Calculated properties

formula; theory; remark; energy of reaction with all species adsorbed separately [eV]
the reaction CCHCHC* → 2 CHC* on Ir(100); rev-vdW-DF2; not checked against measurements; -0.29